1. Al₂PdPtZr₂ (No. 187), with the lattice vectors of Zr₂PtPdGa₂: PBEsol resistivity times mean free path, ρλ (along c) 4.998 10⁻¹⁶ Ω m²
2. CaRhGeSi2 (I4mm), on the lattice of SrRhGeSi2: PBEsol resistivity times mean free path, ρλ (along c) 15.04 10⁻¹⁶ Ω m²
3. Ag₂SiSn (No. 123), with the lattice vectors of Ag₂GaSn: r2SCAN resistivity times mean free path, ρλ (along c) 11.40 10⁻¹⁶ Ω m²
4. Sn2Te (P63/mmc), on the lattice of Pt2Te: r2SCAN resistivity times mean free path, ρλ (along c) 6.240 10⁻¹⁶ Ω m²
5. BaCu₂Sn (No. 166): r2SCAN resistivity times mean free path, ρλ (along c) 45.60 10⁻¹⁶ Ω m²
6. AgAuPd₂Sn (No. 156), with the lattice vectors of Pd₂AuInSn: r2SCAN resistivity times mean free path, ρλ (along c) 15.07 10⁻¹⁶ Ω m²
7. Mo₂Nb₃Ru (No. 123), with the lattice vectors of V₃Mo₂Ru: r2SCAN resistivity times mean free path, ρλ (along c) 10.03 10⁻¹⁶ Ω m²
8. Au₂Nb₂Ti (No. 139), with the lattice vectors of Nb₂VAu₂: PBEsol resistivity times mean free path, ρλ (along c) 17.77 10⁻¹⁶ Ω m²